| Formula | Space group | Method | Result |
|---|---|---|---|
| La3FeRu2Co6 | C2/m, #12 | HSE06 | net moment 1.11 μB per atom |
| ZrPd2Ag | I4/mmm, #139 | MACE-MPA-0 (machine-learned potential) | volume 17.1 Å³ per atom |